DFT results

crystal, method, work of interfacial separation [J m⁻²], shortest interatomic distance across the interface [Å], work function of the film minus that of the substrate [eV]
"cubic Ti3AlN(100) with a cubic RuAl(110) overlayer, coincidence cell 2", r2SCAN+rVV10, 4.08, 2.49, 0.679